Simulation summary

Q: What does HSE06 give for the (110) surface of Al4BaSb2O12 in I4/m (top layer a half layer of Ba, then 3 O, from the bulk band edges)?
A: The E_vac − E_VBM is 6.73 eV.

Q: What does HSE06 give for the (10-11) surface of V2Ba3Se8 in R-3m (top layer a half layer of Ba, then BaSe, from the bulk band edges)?
A: The E_vac − E_VBM is 4.52 eV.

Task: estimate the r²SCAN result for the (001) surface of La5Gd3O12 in P1 (ending in LaO2 over La2O, from the bulk band edges).
Answer: E_vac − E_VBM 4.41 eV

Task: estimate the HSE06 result for the (201) surface of stibnite Sb2S3 in Pnma (ending in S over 2 Sb, from the bulk band edges).
Answer: E_vac − E_VBM 5.76 eV

Q: What does HSE06 give for the (110) surface of In2NiS4 in Imma (top layer a half layer of In, then S, from the bulk band edges)?
A: The E_vac − E_VBM is 5.87 eV.

Q: What does r²SCAN give for the (100) surface of BaNH11B2 in Pnma (top layer 2 H (out of H2B), then B (out of H2B) and H, from the bulk band edges)?
A: The E_vac − E_VBM is 7.73 eV.

Q: What does HSE06 give for the (110) surface of Sn5O10P2 in P-1 (top layer O, then Sn, from the bulk band edges)?
A: The E_vac − E_VBM is 5.96 eV.

Q: What does r²SCAN give for the (10-10) surface of Mg5CaAs4 in P-3m1 (top layer a half layer of Mg2As2, then a half layer of Mg2As2 and CaMg, from the bulk band edges)?
A: The E_vac − E_VBM is 5.12 eV.

Task: estimate the HSE06 result for the (100) surface of NbInBaO5 in C2/c (top layer O, then O and BaInNbO, from the bulk band edges).
Answer: E_vac − E_VBM 6.92 eV

Task: estimate the HSE06 result for the (100) surface of Ga6La4O15 in Ima2 (top layer a half layer of O, then GaO2, from the bulk band edges).
Answer: E_vac − E_VBM 6.60 eV

Q: What does r²SCAN give for the (001) surface of Ag2S2O7 in P-1 (ending in O over Ag, from the bulk band edges)?
A: The E_vac − E_VBM is 6.70 eV.

Q: What does r²SCAN give for the (111) surface of HgF2 in Fm-3m (ending in F over Hg, from the bulk band edges)?
A: The E_vac − E_VBM is 8.35 eV.

Task: estimate the r²SCAN result for the (011) surface of Gd3NbO7 in C2221 (ending in O over O and O, from the bulk band edges).
Answer: E_vac − E_VBM 6.28 eV

Q: What does r2SCAN+rVV10 give for the (100) surface of CdCs3Cl5 in I4/mcm (top layer CsCl2, then CsCdCl, from the bulk band edges)?
A: The E_vac − E_VBM is 6.06 eV.

Q: What does r²SCAN give for the (023) surface of Ga2SrS4 in Cccm (top layer a half layer of Ga2S2, then S, from the bulk band edges)?
A: The E_vac − E_VBM is 6.32 eV.

Q: What does r2SCAN+rVV10 give for the (001) surface of Na(CH4ON2)Cl·H2O in C2 (top layer H2Cl, then N, from the bulk band edges)?
A: The E_vac − E_VBM is 6.76 eV.